TM run on cubic CsCdCl3 (Pm-3m), neutral H interstitial, 35-atom cell, from the pure elements (remark: doubtful: it includes the strain energy of another functional's geometry) finished: energy of formation = 1.94 eV
hybrid DFT (HSE06) run on La2Rh4AlGe3 (P-4m2), neutral Al vacancy, 40-atom cell, from the pure elements (remark: doubtful: it includes the strain energy of another functional's geometry) finished: energy of formation = 1.86 eV
DFT-PBEsol run on LaRhGa3 intermetallic (#107), La_Ga (q = 0) defect (5-fold site), 25-atom supercell, referenced to the pure elements finished: energy of formation = 1.22 eV
DFT (r2SCAN) run on Y2Sc3GaN6 (C2/m), neutral O interstitial, 36-atom cell, from the pure elements finished: energy of formation = -0.68 eV
hybrid DFT (HSE06) run on silver gold sulfide Ag3AuS2 (#15), V_Ag (q = 0) defect (12-fold site), 24-atom supercell, referenced to the pure elements (remark: doubtful: it includes the strain energy of another functional's geometry) finished: energy of formation = 0.84 eV
DFT (r2SCAN) run on Yb2Au3Sn2 intermetallic (#12), V_Yb (q = 0) defect (next to 7 Au, 6 Sn and 1 Yb), 42-atom supercell, referenced to the pure elements (remark: doubtful) finished: energy of formation = 2.72 eV
N12 run on HfMnIr2Co2Al2 (#115), Co_Hf (q = 0) defect, 32-atom supercell, referenced to the pure elements (remark: doubtful: it includes the strain energy of another functional's geometry) finished: energy of formation = 2.85 eV
PET-MAD-S 1.6 (machine-learned potential) run on cesium sodium phosphide CsNa2P (#59), V_P (q = 0) defect, 32-atom supercell, referenced to the pure elements finished: energy of formation = 2.67 eV
DFT (LDA) run on Sb4STe5, V_Sb (q = 0) defect (next to 2 S and 4 Te) in a sheet, 40-atom supercell, referenced to the pure elements (remark: doubtful: it includes the strain energy of another functional's geometry) finished: energy of formation = 1.61 eV
DFT-PBEsol run on SrPd2Zn intermetallic (#12), V_Zn (q = 0) defect (site 2 of 2), 36-atom supercell, referenced to the pure elements finished: energy of formation = 1.66 eV
r2SCAN+rVV10 run on La2Pt3NiGa4 intermetallic (#115), Ga_i (q = 0) defect, 30-atom supercell, referenced to the pure elements finished: energy of formation = 0.73 eV
SevenNet-l3i5 (machine-learned potential) run on magnesium ruthenium arsenide MgRuAs (#189), V_As (q = 0) defect (next to 3 Mg and 6 Ru), 54-atom supercell, referenced to the pure elements finished: energy of formation = 2.02 eV
PET-MAD-S 1.6 (machine-learned potential) run on Mg4PdAg2Sn intermetallic (#166), Sn_Mg (q = 0) defect (14-fold site), 32-atom supercell, referenced to the pure elements finished: energy of formation = 0.59 eV
rVV10 run on tantalum niobium molybdenum selenide Ta2Nb2MoSe10 (#160), V_Ta (q = 0) defect (site 2 of 2), 45-atom supercell, referenced to the pure elements finished: energy of formation = 3.67 eV
DFT-PBEsol run on Pd9Au2Ag intermetallic (#123), V_Au (q = 0) defect, 24-atom supercell, referenced to the pure elements finished: energy of formation = 1.74 eV
DFT-PBEsol run on VPd2Zn intermetallic (#123), v_Zn (q = 0) defect, 32-atom supercell, referenced to the pure elements finished: energy of formation = 1.67 eV
r2SCAN+SOC run on tantalum niobium molybdenum sulfide TaNb2MoS8 (#25), Mo_Nb (q = 0) defect (site 2 of 2), 24-atom supercell, referenced to the pure elements (remark: doubtful: it includes the strain energy of another functional's geometry) finished: energy of formation = 0.66 eV
rev-vdW-DF2 run on Ba3CaF8 (I4/mmm), neutral Ca-on-Ba antisite (site 2 of 2), 24-atom cell, from the pure elements (remark: doubtful: it includes the strain energy of another functional's geometry) finished: energy of formation = 0.07 eV
hybrid DFT (HSE06) run on In3GaN4 (P-4m2), neutral N interstitial, 32-atom cell, from the pure elements (remark: doubtful: it includes the strain energy of another functional's geometry) finished: energy of formation = 3.95 eV
DFT (r2SCAN) run on Al2Ti2GeO9 (#12), Li_i (q = 0) defect, 56-atom supercell, referenced to the pure elements (remark: doubtful: the cell isn't fully relaxed) finished: energy of formation = -1.49 eV
r2SCAN+SOC run on HfPtSe2Te2, Pt_Hf (q = 0) defect in a sheet, 36-atom supercell, referenced to the pure elements (remark: doubtful: it includes the strain energy of another functional's geometry) finished: energy of formation = 2.46 eV
BEEF-vdW run on Ca3Rh8In intermetallic (#8), V_Ca (q = 0) defect (next to 3 Ca, 1 In and 12 Rh), 36-atom supercell, referenced to the pure elements (remark: doubtful: it includes the strain energy of another functional's geometry) finished: energy of formation = 2.97 eV
hybrid DFT (HSE06) run on platinum silver fluoride PtAgF6 (#163), V_Ag (q = 0) defect, 48-atom supercell, referenced to the pure elements (remark: doubtful: it includes the strain energy of another functional's geometry) finished: energy of formation = 3.19 eV
vdW-DF3-opt1 run on Ru2IrCuAl4 intermetallic (#123), V_Ir (q = 0) defect, 32-atom supercell, referenced to the pure elements (remark: doubtful: it includes the strain energy of another functional's geometry) finished: energy of formation = 2.01 eV
DFT (LDA) run on Cd7HgSe7Te (#8), V_Se (q = 0) defect (site 5 of 7), 32-atom supercell, referenced to the pure elements (remark: doubtful: it includes the strain energy of another functional's geometry) finished: energy of formation = 3.28 eV
PET-MAD-S 1.6 (machine-learned potential) run on tantalum antimonide Ta5Sb4 (#87), V_Ta (q = 0) defect (13-fold site), Sb-rich limit, 27-atom supercell finished: energy of formation = 0.98 eV
PET-OMAD-S (machine-learned potential) run on CaZnSbH (#156), V_Sb (q = 0) defect, 36-atom supercell, referenced to the pure elements finished: energy of formation = 2.00 eV
DFT (r2SCAN) run on Ca2Mn2O2SSe (P1), neutral Mn vacancy (9-fold site), 32-atom cell, from the pure elements finished: energy of formation = 3.51 eV
DFT-PBEsol run on Nb5Mo7Pt2Al2 intermetallic (#6), Mo_Al (q = 0) defect (next to 7 Mo and 5 Nb), 32-atom supercell, referenced to the pure elements finished: energy of formation = 0.89 eV
MS-PBEl run on Li2In2SiS6 (#9), In_Li (q = 0) defect (site 2 of 2), 44-atom supercell, referenced to the pure elements (remark: doubtful: it includes the strain energy of another functional's geometry) finished: energy of formation = 2.92 eV
DFT (r2SCAN) run on Ti3Fe4Ga intermetallic (#123), V_Fe (q = 0) defect (8-fold site), 32-atom supercell, referenced to the pure elements (remark: doubtful: it includes the strain energy of another functional's geometry) finished: energy of formation = 0.54 eV
DFT (r2SCAN) run on Mg5Au6Ga (C2/m), neutral Au vacancy (next to 6 Au, 2 Ga and 6 Mg), 24-atom cell, from the pure elements (remark: doubtful) finished: energy of formation = 0.77 eV